DFT results

Q: What does HISS give for the AcCN2F (010) surface [P21/m] (10.3 Å thin film) (remark: doubtful: it includes the strain energy of another functional's geometry)?
A: The specific surface energy is 0.74 J m⁻².

Q: What does r2SCAN give for substitutional Ge on the Si site (GeSi) in calcium silicon nitride (CaSiN2) [I-42d] (on 1 of 16 sublattice sites)?
A: The ΔE_sub is 2.60 eV.

Q: What does HSE06 give for substitutional Ge on the Sn site (GeSn) in SnAg2La [P63/mmc] (on 1 of 8 sublattice sites)?
A: The DOS within ~0.4 eV of E_F is 0.521 states/eV per atom.

Q: What does PET-OMat-S (machine-learned potential) give for a neutral Hf-on-Fe antisite in HfFe4Ge2 [P42/mnm] (28-atom cell, from the pure elements)?
A: The energy of formation is 0.54 eV.

Task: estimate the BLYP result for the (110) surface of Ti3RhZn2 [P4mm] (4.4 Å film).
Answer: DOS within ~0.2 eV of E_F 1.262 states/eV per atom

Q: What does PET-OMAD-S (machine-learned potential) give for the (010) surface of MgCd2O3 [Cc] (5.2 Å film)?
A: The specific surface energy is 1.10 J m⁻².

Task: estimate the HISS result for Si substituting for Ga in Pt2Ga2Al [P-3m1] (1 in 18).
Answer: DOS within ~0.4 eV of E_F 0.151 states/eV per atom

Q: What does PBEsol give for the NiCo2TiSi2 (010) surface [P21/m] (3.6 Å thin film)?
A: The DOS within ~0.2 eV of E_F is 0.943 states/eV per atom.

Task: estimate the r2SCAN+rVV10 result for substitutional P on the O site (PO) (next to 2 In and 1 Sc) in InScK2O4 [P2/m] (on 1 of 16 sublattice sites).
Answer: net spin magnetisation per cell 1 μ_B and highest spin moment of any atom 0.492 μ_B

Task: estimate the LDA result for substitutional Ir on the Pt site (IrPt) in sudovikovite (platinum diselenide) (on 1 of 18 sublattice sites) (remark: doubtful: it includes the strain energy of another functional's geometry).
Answer: ΔE_sub -0.02 eV

Q: What does r2SCAN give for the Al2NiIr2Ru3 (110) surface [P4/mmm] (3.9 Å thin film)?
A: The DOS within ~0.2 eV of E_F is 1.560 states/eV per atom.

Task: estimate the r2SCAN result for the CoMoGe (001) surface [Pnma] (6.9 Å thin film).
Answer: calculated electronic band gap 0.00 eV